Computed values

Compound & Symmetry & Case & Theory & Mean frequency-normalised phonon linewidth at room temperature from MLIP-based Boltzmann transport [%] \\
\hline
hexagonal BaKO12Pb3V3 & P6_3 & temperature: 300 & Boltzmann equation in PET-MAD, on a structure that the potential relaxed and DFT didn't & 9.92 \\